the (11-20) GaAl3P2As2 surface [P3m1, #156] (7.9 Å film) was studied in r2SCAN+rVV10, where its computed E_gap equals 2.05 eV.
the (111) CaTl3 surface [Pm-3m, #221] (22.0 Å film) was studied in hybrid DFT (HSE06), where its average DOS within approximately ±0.2 eV of the Fermi level equals 0.485 states/eV per atom.
Within r2SCAN+SOC, Li substituting for Ag in SrAu2Ag2 [I4/mmm] (1 in 10) (remark: doubtful: it includes the strain energy of another functional's geometry) is found to have an energy of substitution of -0.60 eV.
Within hybrid DFT (HSE06), the (101) Ti4NbGe3 surface [I4/mcm, #140] (11.3 Å film) is found to have an electron work function of 3.79 eV.
RbSnTe2S [P-1, #2] was studied in DFT (r2SCAN), where its cell volume per atom equals 37.5 Å^3/atom.
A substitutional Cu impurity at the Ni site (CuNi) (4-fold site) in Y2IrNi3Ga4 [C222, #21] (1 in 9) was studied in DFT (r2SCAN), where its energy of substitution equals 0.39 eV.
A thin film exposing the (101) face of TiAg (about 14 Å thick, with Cu for the outermost Ag) was studied in HSEsol, where its average DOS within approximately ±0.2 eV of the Fermi level equals 0.417 states/eV per atom.
Bi substituting for S (site 3 of 4) in Pt4S4Se3Te [Pm] (1 in 8) was studied in PET-OMat-S (machine-learned potential) (remark: doubtful: it includes the strain energy of another functional's geometry), where its energy of substitution equals 0.44 eV.